Compound; Space group; Functional; Remark; Isotropic aggregate V_P [km s⁻¹]; Polycrystalline transverse sound velocity [km s⁻¹]; Elastic Debye temperature θ_D [K]
PtRh3Mn; P2_1/m; DFT (PBEsol); not the ground state; 5.529; 3.112; 432.4
CaV3O8; C2/m; DFT (PBEsol); -; 6.024; 3.403; 476.8
AlFeMn; I4mm; DFT (PBEsol); -; 6.832; 3.741; 556.1
Hf6Ta2Si2GeC; C2; DFT (PBEsol); -; 5.010; 2.985; 384.6
CrNbB8; C2/m; HSE06 hybrid DFT; -; 11.04; 6.940; 1130
NpP; Pm-3m; MACE-MPA-0 (machine-learned potential); -; 3.753; 1.533; 192.6
Zn3Sr2BaO6; C2; DFT (PBEsol); -; 5.090; 2.444; 328.4
TaZrCrC3; Imm2; DFT (PBEsol); -; 7.269; 4.279; 638.4